Calculated properties

formula; system; method; remark; negative of the energy of occupied level 24 relative to vacuum, counted from the highest, degenerate levels grouped [eV]
gaseous SiF4(py); name: tetrafluoro(pyridine)silicon; G0W0@ωB97X-D3(BJ)//ωB97X-D3(BJ); not checked against measurements; 37.6